Computed values

formula, symmetry, functional, theoretical energy difference ΔE (absorption onset minus band gap) [eV], absorption threshold for vertical transitions at α = 10 μm⁻¹ [eV], α_dir(589 nm) [per μm], limiting efficiency of a 0.5-micrometre-thick solar cell based on the direct absorption spectrum [%]
Fr2YbBr4, I4/mmm, r2SCAN+rVV10 shifted to the HSE06 gap, 0.77, 4.13, 0.00, 5.6